1. NaLi5H4At2 in C222, #21: HISS (remark: doubtful: it includes the strain energy of another functional's geometry) mixing energy relative to Na3H2At and Li3H2At in the I4/mmm structure 5.926 meV atom⁻¹
2. Na2LiH2At in I4/mmm, #139: PET-MAD-S 1.6 (machine-learned potential) mixing energy relative to Na3H2At and Li3H2At in the I4/mmm structure -14.11 meV atom⁻¹